formula, system, functional, remark, ΔE‡ relative to the separated reactants [eV], activation energy from the adsorbed state [eV], "ΔE‡ shift of the TS level by the inhibitor (inhibited − uninhibited, best site on each) [eV]"
amorphous SiO₂ with 4.1 OH/nm², "reaction Ru(PhEt)(Et-chd) → Ru(PhEt)* + Et-chd (Ru(PhEt)(Et-chd) = (1-ethyl-1,4-cyclohexadiene)(ethylbenzene)ruthenium) at a full inhibitor layer of butylphosphonic acid (bound by BuPO3H2 + OH* → PC4H10O3* + H2O; 3.4 per nm²), less one molecule per cell,, surface cell area 1.45 nm²", r²SCAN+rVV10, "not checked against measurements; from a constrained structure, not a true saddle; one patch of a glass that a learned potential made; the constraint may raise the top; the slab has a lower form; the true top may be higher", 2.29, 3.24, 1.99